## low quartz (SiO2), Sb replacing Si, most stable geometry for each charge state
DFT-HSE06 results
remark: not checked against measurements
relaxation volume in charge state +1 with the Fermi level at the valence band maximum: 1.5 Å3
relaxation volume for q = +1, EF at the CBM: 18.3 Å3
formation energy shift per percent of tensile biaxial (001) strain, q = +1, at EF = EV: 2 meV/%
lowest slope of formation energy vs. tensile strain among defect orientations, uniaxial stress along [100], charge +1, Fermi level at the valence band maximum: -8 meV/%
formation energy change per unit tensile strain under [100] uniaxial stress, highest value over orientations, q = +1, EF at the valence band maximum: 19 meV/%

## Ga-Zn-O in the amorphous phase (Ga:Zn at. ratio 1:5), O atom (bonded to 1 Ga and 2 Zn; 2.70 Å from the defect) at interstitial H (charge -1; as H on metal; nearest metals Zn at 1.7 Å, Zn at 2.0 Å, Zn at 2.2 Å, Zn at 3.0 Å and Ga at 3.2 Å)
DFT-r2SCAN results
remark: such values missed their lab check; a learned potential made the glass; usually not the lowest form at this charge
¹⁷O quadrupolar coupling constant C_Q: 4.84 MHz
asymmetry ηQ of the quadrupole coupling tensor: 0.50

## the reaction Ti(CH3NCH2)* → Ti* + CH3NCH2* on Si/Ti-terminated Ti5Si3(0001)
r2SCAN+rVV10//rev-vdW-DF2 results
remark: this method puts whole depositions too far uphill; run without spin, with rev-vdW-DF2's change with spin added; the program warned about an electronic state
ΔEr (each adsorbed species calculated separately): 0.26 eV

## HfO2 (polar orthorhombic, Pca2_1) co-doped with Y on 3.12% and Sc on 3.12% of cation sites, with charge-compensating vacancies on 1.56% of the O sublattice, cell and ions relaxed to zero stress, single Hf30YScO63 SQS cell
DFT-r2SCAN results
mean static dielectric constant at fixed strain: 21.4
static dielectric constant along the long a axis at fixed strain: 19.0
κ along b (static, fixed strain): 23.0
static dielectric tensor component ε33 at fixed strain, with 3 along the polar axis c: 22.3

## ZrO2:Mg (Pca2₁, 3.12% cation-site substitution, 1.56% of O sites vacant for charge balance), (001) film, +3% epitaxial strain, one Zr31MgO63 SQS supercell
DFT (LDA) results
remark: not checked against measurements
a-axis lattice constant: 5.359 Å
b-axis lattice constant: 5.165 Å
lattice parameter c: 4.949 Å

## TiN(111), with a full layer of O in the places of the next N, and H on one O in three, O atom (bonded to 3 Ti of the surface) of reacted OH (split into O (on Ti) and H2O (with OH from the slab, with no bond to the surface)), coverage 1.08 per nm²
RPBE ΔSCF on r2SCAN+rVV10 geometries results
remark: not checked against measurements; an idealized termination; other products may be lower
O 1s BE shift from O with 2 bonded H neighbors in H2O vapor (WF of the adsorbate-free surface added): -6.58 eV

## two-atom system of uncharged Sn and Pt in free space, lowest electronic state identified
scalar-relativistic r2SCAN results
energy spacing of the two most stable electronic configurations identified at an interatomic distance of 0.45 Å: 0.40 eV
energy spacing of the two most stable electronic configurations identified at an interatomic distance of 0.5 Å: 0.66 eV
energy spacing of the two most stable electronic configurations identified at an interatomic distance of 0.7 Å: 0.94 eV
energy spacing of the two most stable electronic configurations identified at an interatomic distance of 1 Å: 0.98 eV
energy spacing of the two most stable electronic configurations identified at an interatomic distance of 1.3 Å: 0.02 eV
energy spacing of the two most stable electronic configurations identified at an interatomic distance of 1.4 Å: 0.26 eV

## reaction Ru(Me-amd)(CO)2* → Ru(Me-amd)(CO)* + CO* on Ru(10-15), Me-amd: N,N'-dimethylacetamidinate
r2SCAN+rVV10//rev-vdW-DF2 results
remark: the same calculation in rev-vdW-DF2 missed its lab check
ETS − EIS, with the adsorbed reactant as initial state: 0.09 eV